We ran SCAN on Al3NiPtMo in Amm2 and found that its average DOS within approximately ±0.2 eV of the Fermi level is 0.453 states/eV per atom.
We ran GGA-PBE on TaZrN2 in P3m1 (at 3 GPa) and found that its average DOS within approximately ±0.2 eV of the Fermi level is 0.715 states/eV per atom and its mean magnitude of the group velocity on the Fermi surface is 2.899 10⁵ m/s.